Computed values

Within r2SCAN+rVV10, Sb_Se defect in a free-standing 2H-WSe2 monolayer is found to have a most stable charge state for E_F at midgap of -1 e.

Ru on Mo's site in free-standing monolayer 2H-MoS2 was studied in dielectric-dependent range-separated hybrid r2SCAN, where its most stable charge state for E_F at midgap equals 0.00 e, its upper limit of the stable charge-state range equals 2 e and its most negative thermodynamically stable charge equals -1 e.

Within HSE, Cl_S defect in a free-standing 2H-WS2 monolayer is found to have a most stable charge state for E_F at midgap of 1 e, an upper limit of the stable charge-state range of 1 e and a most negative thermodynamically stable charge of 0.00 e.